DFT results

## orthorhombic Ra1 Si1 (space group Cmcm)
DFT-r2SCAN results
magnetic moment per atom: 0.00 μ_B/atom

## monoclinic Cs2 Sn1 Te4 Zr1 (space group P2/c)
DFT-r2SCAN results
ion-clamped dielectric constant: 10.12

## MgAgGe (space group P4/nmm)
DFT-r2SCAN results
density ρ: 6.00 g/cm³
atomization energy per atom: 2.90 eV atom⁻¹
DOS at the Fermi level: 0.293 per eV per atom

## tetragonal I3 Li1 (space group P42/mcm)
r2SCAN+D4 results
computed energy band gap: 1.24 eV

## tetragonal Ce1 O4 Ti1 (space group I41/amd)
r2SCAN+rVV10 results
density ρ: 5.00 g/cm³
energy above the convex hull of competing phases: 101 meV/atom
atomization energy per atom: 6.92 eV atom⁻¹

## hexagonal Bi1 Rb1 Sn1 (space group P63mc)
r2SCAN+rVV10 results
computed energy band gap: 0.14 eV

## tetragonal As4 Cu3 Nd4 Sb4 (space group P-42m)
a learned potential, Reuss's bound at 300 K, on a structure that the potential relaxed and DFT didn't results
KR (300 K, MLIP): 77.3 GPa

## tetragonal Hf1 O4 Ti1 (space group I-4m2)
DFT-r2SCAN results
density ρ: 6.32 g/cm³
energy above the convex hull of competing phases: 46 meV/atom
atomization energy per atom: 7.25 eV atom⁻¹
experimental value: Hf1 O4 Ti1 (Pbcn): density = 7.21 g/cm³

## NaCaSb (space group Pnma)
DFT-HSE06 results
computed energy band gap: 1.73 eV

## Zn2I3Cl (space group P2221)
r2SCAN+rVV10 results
formation energy per atom: -0.85 eV atom⁻¹

## tetragonal Ba2 H2 Tl2 Yb1 (space group I4/mmm)
DFT-r2SCAN results
computed energy band gap: 0.00 eV

## Li2HF (space group P-3m1)
DFT-r2SCAN results
density ρ: 1.50 g/cm³
atomization energy per atom: 3.38 eV atom⁻¹